{"formula": "a-InGaZnO4 (cooling rate 3 K/ps)", "case": "Zn atom (bonded to 4 O; 3.44 Å from the defect) at an O vacancy holding two H (charge 0; as two H on metals; the missing O was bonded to 2 In and 1 Zn; nearest metals In at 2.0 Å, In at 2.1 Å, Zn at 2.2 Å, Ga at 2.9 Å and Zn at 3.3 Å)", "xc": "DFT-r2SCAN", "remark": "not checked against measurements; a learned potential made the glass; with the core hole its sign may differ", "Zn 1s XPS binding energy shift (initial-state approximation) referenced to the mean of all Zn sites in the defect-free film [eV]": 0.57, "Zn 1s binding energy shift in the initial-state approximation, relative to the same atom without the defect [eV]": 0.05}